amorphous Ga17Te50S33 / r²SCAN+rVV10 (remark: a learned potential made the glass; the alloy has partly unmixed; this method failed its lab check; its conductivities tend to be low) / AF thermal conductivity at 100 K 0.134 W/m·K / AF thermal conductivity at 150 K 0.143 W/m·K / AF thermal conductivity at 200 K 0.147 W/m·K / AF thermal conductivity at 250 K 0.149 W/m·K / AF thermal conductivity at 400 K 0.152 W/m·K / AF thermal conductivity at 500 K 0.153 W/m·K
amorphous Si61La30B9 oxide / r²SCAN+rVV10 (remark: a learned potential made the glass; this method failed its lab check; its conductivities tend to be low) / AF thermal conductivity at 100 K 0.353 W/m·K / AF thermal conductivity at 150 K 0.465 W/m·K / AF thermal conductivity at 200 K 0.542 W/m·K / AF thermal conductivity at 250 K 0.598 W/m·K / AF thermal conductivity at 400 K 0.697 W/m·K / AF thermal conductivity at 500 K 0.733 W/m·K
a-ZrO2-MgO (31 mol% MgO, balance ZrO2) / r²SCAN+rVV10 (remark: a learned potential made the glass; this method failed its lab check; its conductivities tend to be low) / AF thermal conductivity at 100 K 0.507 W/m·K / AF thermal conductivity at 150 K 0.738 W/m·K / AF thermal conductivity at 200 K 0.901 W/m·K / AF thermal conductivity at 250 K 1.01 W/m·K / AF thermal conductivity at 400 K 1.18 W/m·K / AF thermal conductivity at 500 K 1.23 W/m·K
a-HfO2-Al2O3-La2O3-ZrO2 (16.2 mol% Al2O3, 15.6 mol% ZrO2 and 13.6 mol% La2O3, balance HfO2) / r²SCAN+rVV10 (remark: a learned potential made the glass; this method failed its lab check; its conductivities tend to be low) / AF thermal conductivity at 600 K 0.949 W/m·K
a-Te40Se38Sb22 / r²SCAN+rVV10 (remark: a learned potential made the glass; this method failed its lab check; its conductivities tend to be low) / AF thermal conductivity at 100 K 0.146 W/m·K / AF thermal conductivity at 150 K 0.152 W/m·K / AF thermal conductivity at 200 K 0.155 W/m·K / AF thermal conductivity at 250 K 0.156 W/m·K / AF thermal conductivity at 400 K 0.157 W/m·K / AF thermal conductivity at 500 K 0.157 W/m·K
amorphous Sb21S61Te18 / r²SCAN+rVV10 (remark: a learned potential made the glass; this method failed its lab check; its conductivities tend to be low) / AF thermal conductivity at 600 K 0.174 W/m·K
amorphous Si82Zn18 oxide / r²SCAN+rVV10 (remark: a learned potential made the glass; this method failed its lab check; its conductivities tend to be low) / AF thermal conductivity at 100 K 0.439 W/m·K / AF thermal conductivity at 150 K 0.599 W/m·K / AF thermal conductivity at 200 K 0.709 W/m·K / AF thermal conductivity at 250 K 0.789 W/m·K / AF thermal conductivity at 400 K 0.932 W/m·K / AF thermal conductivity at 500 K 0.984 W/m·K
amorphous C51H49 at 1.626 g/cm³ / r²SCAN+rVV10 (remark: a learned potential made the glass; this method failed its lab check; its conductivities tend to be low) / AF thermal conductivity at 100 K 0.365 W/m·K / AF thermal conductivity at 150 K 0.522 W/m·K / AF thermal conductivity at 200 K 0.645 W/m·K / AF thermal conductivity at 250 K 0.744 W/m·K / AF thermal conductivity at 400 K 0.950 W/m·K / AF thermal conductivity at 500 K 1.04 W/m·K